Calculated properties

* ScBa$_{2}$Ni$_{3}$O$_{7}$ in Pmmm, under 8 GPa: GGA-PBEsol calculated band gap 0.00 eV
* ordered In$_{0.5}$Al$_{0.5}$P$_{0.5}$As$_{0.5}$ in P3m1: GW (G₀W₀@PBE) calculated smallest direct gap 1.560 eV
* InSbSeTe$_{2}$, 2D form: LAK (remark: doubtful) electron affinity 4.72 eV
* In$_{5}$BN$_{6}$ in P31m: DFT-LDA volume 13.0 Å³/atom
* CaMgSi in Pnma, +0.8% uniaxial strain along [001]: GGA-PBE (remark: without LO-TO splitting) highest zone-center phonon 285 cm-1
* Ir$_{3}$Pd in Pm$\bar{3}$m: r2SCAN meta-GGA bulk modulus 325 GPa
* ordered PbZr$_{0.5}$Ti$_{0.5}$O$_{3}$ in I4/m, -0.8% (001) biaxial strain: GGA-PBEsol volume 12.9 Å³/atom
* ordered In$_{0.5}$Ga$_{0.5}$TeH in Pmm2: PET-MAD-S 1.6 (machine-learned potential) formation energy 0.19 eV/atom